Calculated properties

free-standing (100) slab of monoclinic (P21/c) ZrO2 with 7 cation layers, no adsorbates / r2SCAN+rVV10 (remark: the same calculation in HSE06 missed its lab check; the k-mesh can miss a band edge) / ionisation energy (from the bulk band edge, face with the higher vacuum level): 7.78 eV / ionisation energy (from the bulk band edge, face with the lower vacuum level): 7.49 eV
a free-standing (011) film of 7 cation layers cut from polar orthorhombic (Pca21) HfO2, polar axis c, bare / one-shot HSE06 on r2SCAN+rVV10 orbitals and geometries (remark: not checked against measurements; it may have no barrier to the lower form; only metastable; the k-mesh can miss a band edge) / ionisation energy (polarization's positive face): 4.98 eV / ionisation energy (polarization's negative face): 7.05 eV / electron affinity (polarization's positive face): 1.46 eV / electron affinity (polarization's negative face): 3.53 eV / calculated band gap (counting any surface states): 3.5 eV
freestanding (010)-oriented Hf0.5Zr0.5O2 thin film 6 cation layers thick, cut from the ferroelectric orthorhombic Pca2_1 phase, slab with 2 additional O per side in a 27 Å² cell forming surface peroxide, c as the polar axis, Hf planes alternating with Zr planes / one-shot HSE06 on r2SCAN+rVV10 orbitals and geometries (remark: not checked against measurements; the k-mesh can miss a band edge) / ionisation energy (mean of both faces): 8.77 eV / electron affinity (mean of both faces): 4.39 eV / calculated band gap (counting any surface states): 4.4 eV